{"formula": "ScNb3Ru4", "sg": "P4/mmm, tetragonal", "xc": "r2SCAN meta-GGA", "calculated bandgap [eV]": 0.00}
{"formula": "RbIn2AsF6", "sg": "F-43m, cubic", "xc": "HSE06 hybrid DFT", "calculated bandgap [eV]": 1.67}
{"formula": "antimony orthophosphate", "sg": "P21/m, monoclinic", "xc": "HSE06 hybrid DFT", "calculated bandgap [eV]": 5.46}
{"formula": "Rb2NaBiCl6", "sg": "R-3, rhombohedral", "xc": "r2SCAN+rVV10", "calculated bandgap [eV]": 4.28}